First-principles data

Formula & Case & Functional & Remark & Result \\
\hline
amorphous indium gallium zinc oxide with an atomic ratio of In:Ga:Zn = 5:1:3 & O atom (bonded to 2 In and 2 Zn; 3.23 Å from the defect) at interstitial H (charge -1; as a hydroxyl; nearest metals Zn at 2.4 Å, Zn at 2.5 Å, In at 2.5 Å, In at 2.9 Å and In at 3.3 Å) & r2SCAN & such values missed their lab check; a learned potential made the glass; it may ionize in a larger cell; metals trap two of the electrons, and in HSE06 such forms are almost never as stable as charge +1; includes a lasting rearrangement of the glass & ¹⁷O QCC (C_Q) -2.89 MHz; quadrupolar asymmetry 0.67 \\
amorphous indium gallium zinc oxide with an atomic ratio of In:Ga:Zn = 1:4:1 & H atom (neighbours Ga at 1.57 Å (which has 3 O), Zn at 1.77 Å (4 O); nearest O at 2.30 and 2.52 Å; H at 2.03 Å) at an O vacancy holding two H (charge 0; as two H on metals; the missing O was bonded to 3 Ga; nearest metals Ga at 1.8 Å, Ga at 2.0 Å, Ga at 2.4 Å, Ga at 2.8 Å and Zn at 3.2 Å) & LAK on r²SCAN geometries & such values missed their lab check, which had only other elements; a learned potential made the glass & C_Q(²H) 0.100 MHz; quadrupolar asymmetry 0.12 \\